Simulation summary

With DFT (r2SCAN), we obtain for Ru2Zn3 [No. 213] a free-carrier plasma frequency of 2.49 eV, a r.m.s. Fermi speed of 2.89 ×10⁵ m/s and a λ × ρ_0 of 25.1 ×10⁻¹⁶ Ω m².
With DFT (r2SCAN), we obtain for Gd3GaN [No. 221] a 450 nm reflectance of 45 %, a 550 nm reflectance of 53 %, a 633 nm reflectance of 51 % and a 650 nm reflectance of 51 %.
With DFT (r2SCAN), we obtain for La2Zn3Al5 [No. 115] a 450 nm reflectance of 58 %, a 550 nm reflectance of 63 %, a 633 nm reflectance of 63 % and a 650 nm reflectance of 63 %.
With DFT (r2SCAN), we obtain for Zr4ZnP [No. 124] an absorption cross section per unit volume of a small sphere in water from 400 to 700 nm of 17 μm²/μm³ and an absorption cross section per unit volume of a small sphere in water from 700 to 1350 nm of 4.9 μm²/μm³.
Calculations on EuCO2Cl [No. 12] with DFT (r2SCAN) yield an electric field gradient V_zz at Eu of -4.78 ×10²¹ V/m², a Eu quadrupolar asymmetry parameter η_Q of 0.48, a magnitude of e²qQ/h at the Eu site of 104 MHz, a highest zero-field quadrupole resonance frequency of the Eu nuclei of 30.0 MHz, an electric field gradient V_zz at C of 2.90 ×10²¹ V/m² and a C quadrupolar asymmetry parameter η_Q of 0.54.
With DFT (r2SCAN), we obtain for ordered MnGa0.5Al0.5 [No. 47] an average Bader volume of Mn of 14.1 Å^3, an average Bader volume of Ga of 16.3 Å^3 and an average Bader volume of Al of 11.6 Å^3.
Calculations on the Mössbauer hyperfine parameters of 193Ir in Zr2IrZn16 [No. 160] with DFT (r2SCAN) yield an iridium isomer shift referenced to metallic iridium of -0.65 mm/s.
Calculations on AgHg6F12 [No. 148] with DFT (r2SCAN) yield an ε_2^inter(3 eV) of 0.31 and an ε_2^inter(5 eV) of 1.3.
With r2SCAN+rVV10, we obtain for C28H28O2P2 [No. 2] a m* of holes at 25° from the normal to (100) of 4.4 mₑ, a hole effective mass along a direction 14° from [1−10] of 7.9 mₑ and an effective hole mass along a direction tilted 16° from the c axis of 29 mₑ.
With DFT (r2SCAN), we obtain for Ca3Ag3Ga [No. 12] a calculated VBM–CBM gap of 0.0 eV.
With r2SCAN + SOC, we obtain for Hg3BeSe4 [No. 121] a SOC-corrected r2SCAN band gap of 0.24 eV.
With DFT (r2SCAN), we obtain for Ba12CaAu6 [No. 204] an on-site magnetic moment m_Ca of -0.07 μB.